- Ga3AsSb2 (Imm2): PET-OMAD-S (machine-learned potential) (remark: without LO-TO splitting) ω_max(Γ) 246 cm-1
- AlInS4Zn (I-4), same cell size and shape as ZnGaAlS4: HSE06@PBE calculated min. direct gap 3.451 eV
- matlockite-type BaFI, +0.8% [100] uniaxial strain: PBEsol (remark: doubtful) direction-averaged hole mass mh (harmonic mean) 0.860 mₑ
- GaTe, sheet: HSE06@PBE calculated min. direct gap 2.081 eV
- GeSc2Se2Te2 (C2), ordered variant in C2: PBEsol average volume per atom 26 Å³/atom
- LaLuO6Sc2 (R3), same cell size and shape as LaSc2BiO6: MACE-MPA-0+D3(BJ) (machine-learned potential) minimum optical phonon frequency ω_min at the Γ point (imaginary modes negative) 99.42 cm-1
- CTi (Fm-3m), same cell size and shape as VC: PET-OMAD-S (machine-learned potential) (remark: without LO-TO splitting) ω_max(Γ) 648 cm-1
- cubic Ba2BiO6Ta, +0.75% [001] uniaxial strain: PET-MAD-S 1.6+D3(BJ) (machine-learned potential) minimum optical phonon frequency ω_min at the Γ point (imaginary modes negative) -145.6 cm-1
- TaTe4W (P-6m2): LDA+SOC calculated band gap Eg 0.0 eV
- zinc blende SeZn: LDA density ρ 5.517 g/cm3, mean nearest-neighbour distance 2.416 Å, lattice parameter a 5.581 Å, average of the 4 shortest interatomic distances from the Se site 2.416 Å; vs experimental value: density = 5.266 g/cm³ (cubic, 300 K), a = 5.661 Å (zincblende, 298 K)
- In5P2Sb3 (R3m): PBE average volume per atom 32 Å³/atom
- BrClV (Cm): optB88-vdW net spin moment 0.0 μB/atom
- Ag2Co2MgMn (P21/m), -2.25% [001] uniaxial strain: PBEsol lattice parameter a 5.286 Å, b-axis length 4.040 Å, c 7.870 Å, density ρ 8.273 g/cm3, mean nearest-neighbour distance 2.464 Å, min. Mg–1NN distance 2.542 Å
- PbH2GeO4 (I-42d), at 6 GPa: optB88-vdW average volume per atom 11 Å³/atom
- rutile MoO2: PW91 net spin moment 0.6 μB/atom
- NiAs-type PtSb: PBE stiffness matrix element C13 89.38 GPa, stiffness matrix element C33 227.3 GPa, stiffness matrix element C44 26.09 GPa, ν (Hill average) 0.382, longitudinal wave velocity of the polycrystalline aggregate 3.688 km s⁻¹, polycrystalline transverse sound velocity 1.614 km s⁻¹
- Ba3HfO9Zr2 (P4/mmm): PBE (remark: doubtful) direction-averaged hole mass mh (harmonic mean) 1.270 mₑ
- BiInS3 (P21/m): AM05 (remark: doubtful: it includes the strain energy of another functional's geometry) heat of formation -0.5 eV/atom
- O8TiV3 (Cm), biaxially strained by -3.6% in the (001) plane, cell otherwise fixed: LDA net spin moment 0.2 μB/atom
- Nb2O9Pb3Zr (P4mm): PBEsol (remark: doubtful: the result may have an error that comes from the set-up or the analysis) first-shell ⟨d⟩ at the Nb site 2.018 Å
- NbTaTe4 (P-6m2), (0001) plane strained biaxially by -2%: LDA calculated band gap Eg 0.0 eV
- Si5Sn3 (Cmm2): PET-OMat-S (machine-learned potential) Voigt–Reuss–Hill shear modulus 35.97 GPa, Hill Young's modulus EH 89.99 GPa, ν (Hill average) 0.251, calculated Vickers hardness (empirical relation) 5.431 GPa, longitudinal wave velocity of the polycrystalline aggregate 5.190 km s⁻¹, polycrystalline transverse sound velocity 2.993 km s⁻¹
- SiGe (P63/mmc): PET-OMAD-S (machine-learned potential) ΔE (vs. I-4m2 phase) 57.13 meV per atom
- cubic BaMoO3: LDA density of states within about 0.2 eV of the Fermi energy 0.368 states/eV per atom
- SSe3SnZr (P3m1): CHGNet 0.3.0+D3(BJ) (machine-learned potential) average volume per atom 24 Å³/atom
- rhombohedral KNbO3, -2% [0001] uniaxial strain: PBE strain averaged over the two transverse directions 0.361 %
- HfNbO8Ti2 (Pmmm), (100) plane strained biaxially by +2%: PBE (remark: doubtful) density of states within about 0.4 eV of the Fermi energy 0.309 states/eV per atom, spin polarisation in the vicinity of the Fermi level 18.81 %
- B4Fe2Ta (Immm): PET-OMat-S (machine-learned potential) minimum optical phonon frequency ω_min at the Γ point (imaginary modes negative) 174.7 cm-1
- ZrCoGe (Pnma): PBE max. atomic spin moment ms 0.000 μ_B
- S5SbTa (I4mm): MACE-MPA-0 (machine-learned potential) (remark: without LO-TO splitting) ω_max(Γ) 443 cm-1
- Ba2O6PbRu (P4/mmm): r2SCAN net spin moment 0.3 μB/atom
- AlGa2N3 (Cm), -1.5% [100] uniaxial strain: PBEsol lattice parameter a 11.45 Å, b-axis length 3.168 Å, c 7.526 Å, density ρ 5.254 g/cm3, mean nearest-neighbour distance 1.910 Å, min. Ga–1NN distance 1.928 Å